Simulation summary

CsCaSbCl6 in No. 149; PBEsol; bulk modulus: 13 GPa
Rb2ZnAsH in No. 11; HSE06; volume: 29 Å³ per atom
Sc3ZnN in No. 63, (110) surface plane, 6.3 Å thick layer; HSE06 (remark: doubtful: it includes the strain energy of another functional's geometry); surface energy: 1.5 J/m²
TiNb2Ga2, (100) slab, thickness t ≈ 14 Å (ordered-cell indices), Al substitution at the outermost Ga sites; HSE06 (remark: doubtful); work function: 4.0 eV
GaAl2P3 in No. 9; PBEsol; transverse speed of sound in a polycrystal: 4.036 km/s; elastic Debye temperature: 489.5 K
IrCo in R-3m, (10-11) surface, 6.8 Å film; HSE06 (remark: doubtful: the cells may be in different spin or electronic states, so their differences needn't come from the stated change); net magnetic moment: 1.1 μB per atom
MgAg8In2 in No. 12; r2SCAN; density of states within about 0.4 eV of the Fermi level: 0.269 states/eV per atom
Pb3GeO8 in P2; MACE-MPA-0 (machine-learned potential); shear modulus (Hill average): 49.93 GPa; Young's modulus (Hill average): 132.4 GPa; highest zone-centre vibration of the computed cell: 606.4 cm⁻¹; energy of mixing from PbO2 and GeO2 in the Pbcn structure: 36.75 meV/atom; Poisson's ratio (Hill average): 0.326; longitudinal speed of sound in a polycrystal: 4.716 km/s
Ca2LaSbO6 in No. 14, (001) surface plane, 4.1 Å thick layer; HISS+SOC; calculated band gap: 3.6 eV
HfMo3Se2Te6 in P3m1, Sb substituting for Te (site 6 of 6), 1 in 24; r2SCAN; density of states within about 0.4 eV of the Fermi level: 0.226 states/eV per atom
Ba2Ag4Sn3Ge in No. 38; HSE06; volume: 26 Å³ per atom
Fr3FeF6 in No. 225, (110) surface plane, 13.5 Å thick layer; HSE06; ionization potential: 7.0 eV